1. initially clean NiSi(010) (Pnma setting, b the shortest axis) after adsorption of 10.6 N/nm², 1.13 nm² cell: r2SCAN+rVV10 (remark: a rebuilt layer, which a real surface needn't reach; from a provisional projection; the starting surface has a lower form) average Si-Ni back-bond ICOHP before surface modification (bonds that stay intact, surface Si that receives 3 added N) -1.62 eV, bond-averaged ICOHP for intact back bonds from surface Si with 3 added N to neighboring Ni, after modification -1.71 eV